DFT results

r²SCAN+SOC run on tetragonal Ca-Au-Bi compound CaAuBi2(101) surface (P4/nmm), film 12.6 angstroms in thickness finished: density of states within about 0.2 eV of the Fermi level = 0.378 states/eV per atom